PBEsol predicts that Ga4CdP4S (space group Cm, monoclinic) has a volume of 20.9 Å³/atom.

PET-MAD-S 1.6 (machine-learned potential) gives Cu5Ge (space group Cmmm) a lowest optical phonon at the zone centre (negative if imaginary) of 130.6 cm⁻¹.

r²SCAN+D3(BJ)-ATM+SOC predicts that NbSi7C8 (space group P-4m2, tetragonal) has a density of states within about 0.4 eV of the Fermi level of 0.262 states/eV per atom.

HSE06 gives TiCaF6(001) (space group Fm-3m, cubic) (16.5-Å-thick slab) a calculated smallest direct gap of 6.958 eV.

LDA predicts that the (100) surface of Ba2InTe4 (space group P21/m) (7.8 Å film) (remark: doubtful) has a work function of 4.71 eV.

r²SCAN+D3(BJ)-ATM gives a V_Na[0] center in IrCaNaH6 (space group F-43m, cubic) (72-atom supercell, referenced to the pure elements) a formation energy of 4.63 eV.

r2SCAN gives a V_Nb[0] center in NbFeF6 (space group Fm-3m, cubic) (32-atom supercell, referenced to the pure elements) (remark: doubtful: the run may have ended in a false, metastable or unconverged electronic or spin state) a formation energy of 6.03 eV.

EAM (force field) gives MgPt2Ni (space group I4/mmm) (remark: doubtful: it relaxed to a cell whose proportions differ from the given one's by over 8%) a bulk modulus of 186 GPa.

r²SCAN+SOC predicts that a Pd_Y[0] center in SnPdY (space group P31m, trigonal) (27-atom host supercell) has a density of states within about 0.4 eV of the Fermi level of 0.472 states/eV per atom.

PBEsol predicts that NiPd7Cu4Sn4 (space group P-43m) has a density of states within about 0.4 eV of the Fermi level of 0.435 states/eV per atom.

PBEsol predicts that the (100) surface of NiTa2O6 (space group P42/mnm) (4.7 Å film) has an electron affinity of 5.82 eV.

r2SCAN predicts that a V_Tc[0] center (6-fold site) in C14 Laves phase Tc2Sc (36-atom host supercell) has a mean outward shift of the defect site's first shell of neighbours of -0.084 Å and a largest shift of a host atom of 0.087 Å.